Computed values

[r2SCAN + T-matrix and Boltzmann transport] 4H-SiC, point defect Nb_C, 4H crystal with 1E20 cm-3 defects of charge +1, Nb sitting off the k-type C lattice site, carrier-phonon scattering omitted (remark: this method missed its lab check on dopants that give free carriers; the defect's scattering is probably a little low): lattice thermal conductivity at 300 K (perpendicular to c) = 136 W/(m K), lattice thermal conductivity at 300 K (along c) = 125 W/(m K)
[HSE06 (partly with r2SCAN force constants) + T-matrix and Boltzmann transport] AlN, point defect Ir_Al, direction-averaged, q = +2, n_def = 1e20 cm⁻³, carrier-phonon scattering not included (remark: the same calculation in r2SCAN missed its lab check on dopants that give free carriers; the defect's scattering is probably a little low; from a small supercell, whose images affect the defect strongly): lattice thermal conductivity at 300 K (free paths limited by boundaries to 20 nm) = 27.0 W/(m K), lattice thermal conductivity at 300 K (free paths limited by boundaries to 100 nm) = 51.5 W/(m K), lattice thermal conductivity at 300 K (free paths limited by boundaries to 1000 nm) = 71.9 W/(m K)